Calculated properties

Compound; Symmetry; Case; lab value; Functional; Result
scacchite (MnCl2); R-3m; -; density = 2.988 g/cm³ (scacchite, X-ray), cohesive energy = 3.5 eV per atom (heats of formation); r²SCAN+rVV10; "density 3.10 g/cm³; energy above competing phases -411 meV/atom; cohesive energy 3.70 eV/atom"
Y-Pd compound YPd; Pm-3m, cubic; -; -; r²SCAN; "density 7.56 g/cm³; cohesive energy 5.00 eV/atom; states at Fermi level 0.577 per eV per atom"
NaNbWO6; Cm; no spin; -; r²SCAN; "density 5.35 g/cm³; cohesive energy 6.14 eV/atom"
Ca4Pd7Ge6 (calcium palladium germanide); I4/mmm, tetragonal; -; -; r²SCAN; "density 6.82 g/cm³; energy above competing phases 76 meV/atom; cohesive energy 4.24 eV/atom; states at Fermi level 0.50 per eV per atom"
Mn2Co2C (manganese cobalt carbide); P4/mmm, tetragonal; -; -; PBE; "density 7.45 g/cm³; energy above competing phases 112 meV/atom; cohesive energy 5.07 eV/atom; states at Fermi level 1.03 per eV per atom"
Pb2SBr2; P-3m1; -; -; r²SCAN+rVV10; "density 6.43 g/cm³; energy above competing phases 37 meV/atom; cohesive energy 3.32 eV/atom"
SrMgHF3; Cmc21, orthorhombic; -; -; r²SCAN; "density 3.54 g/cm³; energy above competing phases 28 meV/atom; cohesive energy 4.54 eV/atom"
Lu-Be compound LuBe13; Fm-3c, cubic; -; density = 3.681 g/cm³ (X-ray density); r²SCAN; "density 3.77 g/cm³; energy above competing phases -76 meV/atom; cohesive energy 4.03 eV/atom; states at Fermi level 0.17 per eV per atom"
YScTe2; R-3m; -; -; r²SCAN; "density 5.90 g/cm³; energy above competing phases 62 meV/atom; cohesive energy 4.56 eV/atom; states at Fermi level 0.68 per eV per atom"
LaNi4Si; Cmmm; -; -; r²SCAN; "density 7.87 g/cm³; energy above competing phases -15 meV/atom; cohesive energy 5.04 eV/atom; states at Fermi level 0.64 per eV per atom"
SrO (strontium oxide); P63/mmc, hexagonal; -; SrO (rock-salt, Fm-3m): density = 5.1 g/cm³; optB86b-vdW; "density 5.02 g/cm³; energy above competing phases 150 meV/atom"
RaGaSiH; P3m1, trigonal; -; -; r²SCAN; "density 6.09 g/cm³; energy above competing phases 16 meV/atom; cohesive energy 3.25 eV/atom"
NbTc2Ge (niobium technetium germanide); Fm-3m, cubic; -; -; r²SCAN; "density 10.03 g/cm³; energy above competing phases 10 meV/atom; cohesive energy 6.03 eV/atom; states at Fermi level 0.60 per eV per atom"
TlCaF3 (thallium calcium fluoride); C2/m, monoclinic; -; -; r²SCAN+rVV10; "density 5.87 g/cm³; cohesive energy 4.73 eV/atom"
Cs2PbClF3; I4mm, tetragonal; -; -; PBEsol; density 4.73 g/cm³
ScCl (scandium chloride); R-3m, rhombohedral; -; -; r²SCAN+rVV10; "density 2.92 g/cm³; energy above competing phases -5 meV/atom; cohesive energy 4.50 eV/atom; states at Fermi level 0.63 per eV per atom"
RbCu4TeS2; P4/mmm, tetragonal; -; -; r²SCAN; "density 5.65 g/cm³; cohesive energy 3.55 eV/atom; states at Fermi level 0.17 per eV per atom"
InGeP; Imm2, orthorhombic; -; -; r²SCAN; "density 4.84 g/cm³; cohesive energy 3.35 eV/atom; states at Fermi level 0.156 per eV per atom"
NaMo6Se2S6; R-3, rhombohedral; -; -; r²SCAN; "density 5.40 g/cm³; energy above competing phases 37 meV/atom; cohesive energy 4.66 eV/atom; states at Fermi level 0.54 per eV per atom"
Pb3BeF8 (lead beryllium fluoride); R3, rhombohedral; -; -; r²SCAN+rVV10; "density 6.91 g/cm³; cohesive energy 4.43 eV/atom"
Ca3Pt4In4; I-43m; -; -; r²SCAN; "density 8.46 g/cm³; cohesive energy 4.23 eV/atom; states at Fermi level 0.314 per eV per atom"
Mg-Mn-Ga compound Mg2MnGa3; Cmcm, orthorhombic; -; -; r²SCAN; "density 5.11 g/cm³; energy above competing phases -10 meV/atom; cohesive energy 2.73 eV/atom; states at Fermi level 0.32 per eV per atom"
SrBr2 (strontium bromide); Pmn21, orthorhombic; -; SrBr2 (P4/n): density = 4.22 g/cm³ (288 to 298 K), cohesive energy = 264.7 kcal/mol; r²SCAN; "density 3.95 g/cm³; energy above competing phases 11 meV/atom; cohesive energy 3.89 eV/atom"
U3Fe3Sb4; I-43d; -; -; r²SCAN+rVV10; "density 10.73 g/cm³; energy above competing phases 129 meV/atom; cohesive energy 4.70 eV/atom; states at Fermi level 0.85 per eV per atom"